Crystal; Symmetry; Case; Method; Result
trigonal Al2Co8MoTi; P3m1; -; r2SCAN meta-GGA; "density of states within about 0.4 eV of the Fermi energy 0.952 states/eV per atom; spin polarisation in the vicinity of the Fermi level -39.01 %; maximum spin magnetic moment on a single atom 1.812 μB"
tetragonal Ta4BaC6; P4/mmm; under uniaxial strain of +2% in the [110] direction; r2SCAN meta-GGA; "density of states within about 0.4 eV of the Fermi energy 0.487 states/eV per atom; strain energy 1.426 meV per atom; uniaxial stress (tension positive) 1.428 GPa"
tetragonal Bi2SnGaAl; P42/mmc; -; PBEsol+D3(BJ); density of states within about 0.4 eV of the Fermi energy 0.500 states/eV per atom
orthorhombic PdGe2; Cmce; under uniaxial strain of +4.5% in the [001] direction; DFT (PBEsol); "density of states within about 0.4 eV of the Fermi energy 0.367 states/eV per atom; strain energy 12.83 meV per atom; uniaxial stress (tension positive) 5.130 GPa"
Ga3B3As4Sb2; P3m1; on the lattice of Al3B3As4Sb2; mTASK; density of states within about 0.4 eV of the Fermi energy 0.049 states/eV per atom
orthorhombic NiRu2; Pnma; -; r2SCAN meta-GGA; density of states within about 0.4 eV of the Fermi energy 1.141 states/eV per atom
orthorhombic CoNb; Pnma; -; r2SCAN meta-GGA; density of states within about 0.4 eV of the Fermi energy 1.004 states/eV per atom
monoclinic Fe5VS8; Pm; biaxially strained by -1.6% in the (001) plane; DFT (PBEsol); "density of states within about 0.4 eV of the Fermi energy 0.719 states/eV per atom; strain energy 4.690 meV per atom; average in-plane stress (tensile positive) -3.216 GPa"
ZrTiTa12W2; Fm-3; +3% uniaxial strain along [110]; SCAN+rVV10; density of states within about 0.4 eV of the Fermi energy 0.972 states/eV per atom
monoclinic TiZr2HfTe8; P2/m; -; DFT-LDA; density of states within about 0.4 eV of the Fermi energy 0.420 states/eV per atom
monoclinic Ru3Ba2O8; C2/m; -3.6% (001) biaxial strain, out-of-plane dimension fixed; r2SCAN meta-GGA; "density of states within about 0.4 eV of the Fermi energy 0.604 states/eV per atom; strain energy 31.47 meV per atom; average in-plane stress (tensile positive) -9.534 GPa"
monoclinic Zn4Ni2ScY5; C2/m; biaxially strained by +3% in the (001) plane; r2SCAN+rVV10+SOC; density of states within about 0.4 eV of the Fermi energy 0.656 states/eV per atom